Calculated properties

Q: What does DFT-r2SCAN give for LaMg4Sn2 (P42/mnm)?
A: The number of electrons in occupied 5d states per La atom is 2.4, the occupied La 5d band center relative to the Fermi level is -1.98 eV, the number of electrons in occupied 4f states per La atom is 0.1, the occupied La 4f band center relative to the Fermi level is -1.38 eV, the number of electrons in occupied 5s states per Sn atom is 1.6 and the occupied Sn 5s band center relative to the Fermi level is -7.83 eV.

Q: What does DFT-r2SCAN give for Ba2Cm(BO3)2Cl (P21/m)?
A: The m*<sub>DOS</sub> (electrons) is 0.67 m₀, the effective density of states in the conduction band at 300 K is 1.4e+19 per cm³, the separation between the lowest conduction band and the next one of the same spin is 0.10 eV, the valence-band hole effective mass is 4.2 m₀, the density-of-states mass m<sub>d</sub>* for holes is 4.6 m₀ and the N<sub>v</sub> at 300 K is 2.5e+20 per cm³.

Task: estimate the r²SCAN+rVV10 result for monoclinic TlI<sub>2</sub>Br<sub>6</sub> (C2/c).
Answer: DOS at E<sub>F</sub> with SOC 0.33 per eV per atom

Task: estimate the DFT-r2SCAN result for tetragonal MgPt<sub>2</sub>Au (P4/mmm) (remark: metallic, and in good metals electrons carry most of the heat).
Answer: ratio of bulk modulus to shear modulus 2.79, longitudinal elastic wave velocity (v<sub>l</sub>) 4.02 km s⁻¹, transverse speed of sound 1.98 km s⁻¹, average sound speed v<sub>avg</sub> 2.22 km s⁻¹, Debye characteristic temperature 264 K and minimum lattice contribution to the thermal conductivity 0.71 W m⁻¹ K⁻¹